First-principles data

With r²SCAN, we obtain for Sb on the La site (Sb_{La}) in hexagonal La2O3 (charge 0) (remark: such values missed their lab check, which had only other elements) an initial-state La 3d binding-energy shift from the perfect crystal (mean over 3 atoms 3.7 Å from the defect's centre) of 0.03 eV, an initial-state La 3d binding-energy shift from the perfect crystal (mean over 2 atoms 3.9 Å from the defect's centre, the lower in value of 2 sorts there) of 0.04 eV and an initial-state La 3d binding-energy shift from the perfect crystal (mean over 2 atoms 3.9 Å from the defect's centre, the higher in value of 2 sorts there) of 0.17 eV.